1. Al$_2$BiO$_6$Sc (R3, #146), +1.6% [0001] uniaxial strain, lateral dimensions fixed: DFT (PBE) lowest ω$_{opt}$(Γ) (< 0 if imaginary) 129.2 1/cm, relative permittivity ε$_r$ (electronic contribution, averaged over directions) 5.193, zero-frequency electronic refractive index (directional average) 2.279, optical birefringence (extraordinary minus ordinary) -0.025
2. AlMg$_2$O$_6$V (Cc, #9): PET-OMat-S (machine-learned potential) lowest ω$_{opt}$(Γ) (< 0 if imaginary) 86.28 1/cm
3. Se$_2$Ta, atomically thin sheet, -2% in-plane uniaxial strain perpendicular to the shortest lattice vector: DFT (PBEsol) lowest ω$_{opt}$(Γ) (< 0 if imaginary) 135.3 1/cm
4. Mg2Sn2GeO8 (C2/m): MACE-MPA-0 (machine-learned potential) lowest ω$_{opt}$(Γ) (< 0 if imaginary) 116.5 1/cm
5. marcasite-type RuAs2 (Pnnm), at 8 GPa: DFT (PBEsol) lowest ω$_{opt}$(Γ) (< 0 if imaginary) 131.7 1/cm
6. alpha-BH$_4$Na (F$\bar{4}$3m, #216): DFT (PBEsol) lowest ω$_{opt}$(Γ) (< 0 if imaginary) 154.8 1/cm, relative permittivity ε$_r$ (electronic contribution, averaged over directions) 2.680, zero-frequency electronic refractive index (directional average) 1.637, optical birefringence (extraordinary minus ordinary) 0.000; vs lab value: BH4Na (Fm-3m): refractive index = 1.542 (at 589 nm, 298 K)
7. BAlAsSb (Pmm2): DFT-LDA lowest ω$_{opt}$(Γ) (< 0 if imaginary) 84.20 1/cm
8. osbornite (NTi), -0.75% uniaxial strain parallel to [110]: DFT-LDA lowest ω$_{opt}$(Γ) (< 0 if imaginary) 551.0 1/cm